formula  space group  case  method  volume [Å³ per atom]
TiSi2O6  C222  (001) plane strained biaxially by -0.75%  MACE-MPA-0 (machine-learned potential)  15.8
FeCoNi2  R3m  external pressure of 6 GPa  PBEsol  10.5